Simulation summary

orthorhombic AlGaTi₂ in #47, (110) surface plane, film 11.6 angstroms in thickness / vdW-DF-cx (remark: doubtful: it includes the strain energy of another functional's geometry) / surface energy γ 2.0 J m⁻²
2H-NbS₂, ultrathin sheet, 4L / LDA (VWN) / electronic density of states near the Fermi level (within about 0.2 eV) 0.858 states/eV per atom
ZrN, (10-10) film, about 8 Å thick, with Hf for the outermost Zr / DFT-PBEsol / ⟨d_NN⟩ 2.211 Å / thickness between the outermost atoms 6.814 Å / nearest-neighbor distance between a substituted site and the rest of the film 2.165 Å
W2MoSi4Ge2 in C2, (001) surface, 6.7 Å film / DFT-r2SCAN (remark: doubtful: it includes the strain energy of another functional's geometry) / surface energy γ 1.8 J m⁻²
monoclinic C₃Ta₂Zr in #11 / DFT-PBEsol / ΔH_f -0.8 eV per atom
InRu in Pm-3m, Sc substituting for In, 1 in 16 / DFT-PBEsol (remark: doubtful) / electronic density of states near the Fermi level (within about 0.4 eV) 0.925 states/eV per atom
wurtzite MgO, (101̄0) surface plane, film 5.7 angstroms in thickness / DFT-PBEsol / computed direct gap E_g,dir 3.097 eV [expt.: bulk MgO (magnesia, Fm-3m): band gap = 7.8 eV]
tetragonal CdMgO₂ in #123 / AM05 / mean atomic volume 12 Å³/atom
rhombohedral AsHg₂I in #160 / DFT-PBEsol / cell length a 4.501 Å / c-axis lattice parameter 22.86 Å
InGaPAs in P3m1, Zn substituting for Ga (next to 4 As), 1 in 9 / DFT-PBE (remark: doubtful: it includes the strain energy of another functional's geometry) / substitution energy E_sub 0.9 eV
rhombohedral Al₄Ir₂NiRu in #166 / DFT-PBEsol (remark: doubtful) / electronic density of states near the Fermi level (within about 0.4 eV) 0.377 states/eV per atom
trigonal HfNbS₆Sn in #156, Se-for-S substitution (site 5 of 6), on 1 of 24 sublattice sites / DFT-r2SCAN (remark: doubtful: it includes the strain energy of another functional's geometry) / substitution energy E_sub 0.3 eV